Computed values

TaZrC<sub>2</sub> in R-3m, (10-11)-oriented surface, terminated by a half layer of Zr, with C beneath; r2SCAN meta-GGA; tensile surface stress averaged over directions: 0.8 N/m
SrZnAsF in P4/nmm, (101) surface, ending in Sr over ZnF; r2SCAN meta-GGA; tensile surface stress averaged over directions: 0.2 N/m
CoHfSi in Pnma, (101)-oriented surface, Hf<sub>2</sub>Si-terminated, with Co beneath; r2SCAN meta-GGA; tensile surface stress averaged over directions: 0.9 N/m
MoPt2-type Pt<sub>2</sub>V, (110)-oriented surface, Pt2V-terminated, with Pt2V beneath; r2SCAN meta-GGA; tensile surface stress averaged over directions: 2.3 N/m
CeCsF<sub>5</sub> in P2<sub>1</sub>/c, (010)-oriented surface, terminated by 2 Cs, with 4 F beneath; r2SCAN meta-GGA; tensile surface stress averaged over directions: -0.4 N/m
Nb<sub>5</sub>Si<sub>3</sub>B in P6<sub>3</sub>/mcm, (10-10)-oriented surface, Si-terminated, with Nb beneath; r2SCAN meta-GGA; tensile surface stress averaged over directions: 4.1 N/m
Mn in I-43m, (100)-oriented surface, terminated by 2 Mn, with 2 Mn and 4 Mn beneath; r2SCAN meta-GGA; tensile surface stress averaged over directions: 0.3 N/m
Rh<sub>3</sub>YC in Pm-3m, (111)-oriented surface, terminated by a half layer of C, with YRh<sub>3</sub> beneath; r2SCAN meta-GGA; tensile surface stress averaged over directions: 2.0 N/m
TiBa<sub>2</sub>Se<sub>4</sub> in P2<sub>1</sub>/m, (10-1)-oriented surface, Ba-terminated, with Se beneath; r²SCAN+rVV10; tensile surface stress averaged over directions: 0.1 N/m
C54 TiSi<sub>2</sub> in Fddd, (010)-oriented surface, Si-terminated, with Ti beneath; r2SCAN meta-GGA; tensile surface stress averaged over directions: 0.4 N/m
ZnO, (21-30)-oriented surface, ZnO-terminated, with ZnO beneath; r2SCAN meta-GGA; tensile surface stress averaged over directions: -0.9 N/m
FeTi<sub>2</sub>P<sub>3</sub>O<sub>12</sub> in R-3c, (10-14)-oriented surface, O-terminated, with TiO beneath; r2SCAN meta-GGA; tensile surface stress averaged over directions: 0.7 N/m
Ti<sub>6</sub>Ba<sub>2</sub>O<sub>13</sub> in C2/m, (100)-oriented surface, terminated by a half layer of O, with Ba beneath; r²SCAN+U; tensile surface stress averaged over directions: 0.1 N/m
MnOF<sub>2</sub> in P2<sub>1</sub>/c, (11-1)-oriented surface, F-terminated, with F and MnF beneath; r2SCAN meta-GGA; tensile surface stress averaged over directions: 1.5 N/m
Tl<sub>5</sub>Sm<sub>3</sub> in Cmcm, (111)-oriented surface, Tl-terminated, with Tl and Sm beneath; r2SCAN meta-GGA; tensile surface stress averaged over directions: 1.1 N/m
KSrPS4 in Pnma, (210) surface, ending in K over S; r²SCAN+rVV10; tensile surface stress averaged over directions: 0.1 N/m